Computed values

PBEsol run on La₆MoSe₁₂ (R3̄) finished: isotropic shear modulus μ (Hill approximation) = 19.34 GPa, Young's modulus (Voigt–Reuss–Hill average) = 51.07 GPa, single-crystal elastic constant C11 = 81.67 GPa, single-crystal elastic constant C12 = 45.45 GPa, single-crystal elastic constant C13 = 29.71 GPa, single-crystal elastic constant C33 = 62.11 GPa
PET-MAD-S 1.6 (machine-learned potential) run on Rb₂KPdF₆ (I4/m) finished: isotropic shear modulus μ (Hill approximation) = 14.82 GPa, Young's modulus (Voigt–Reuss–Hill average) = 39.41 GPa, single-crystal elastic constant C11 = 54.02 GPa, single-crystal elastic constant C12 = 29.69 GPa, single-crystal elastic constant C13 = 25.82 GPa, single-crystal elastic constant C33 = 79.93 GPa
PBEsol run on ordered HgSe₀.₃₇₅Te₀.₆₂₅ (P3m1) finished: isotropic shear modulus μ (Hill approximation) = 13.25 GPa, Young's modulus (Voigt–Reuss–Hill average) = 36.15 GPa, single-crystal elastic constant C11 = 62.62 GPa, single-crystal elastic constant C12 = 38.60 GPa, single-crystal elastic constant C13 = 30.26 GPa, single-crystal elastic constant C33 = 75.13 GPa
r2SCAN run on chalcopyrite magnesium silicon phosphide (I4̄2d) finished: isotropic shear modulus μ (Hill approximation) = 38.43 GPa, Young's modulus (Voigt–Reuss–Hill average) = 99.38 GPa, single-crystal elastic constant C11 = 130.7 GPa, single-crystal elastic constant C12 = 54.84 GPa, single-crystal elastic constant C13 = 66.88 GPa